DFT results

La₄As₂O₃S₆ (space group Iba2, No. 45) by DFT-HSE06 => calculated minimum direct energy gap 2.82 eV, bandgap calculated with spin–orbit coupling (SOC) 2.72 eV
FeCH₃PO₃·H₂O (space group P2₁, No. 4) by r2SCAN+rVV10 => elastic stiffness constant C44 6.3 GPa, elastic stiffness constant C55 5.7 GPa, elastic stiffness constant C66 4.5 GPa, elastic stiffness constant C15 -0.6 GPa, elastic stiffness constant C25 -1.5 GPa, elastic stiffness constant C35 -1.4 GPa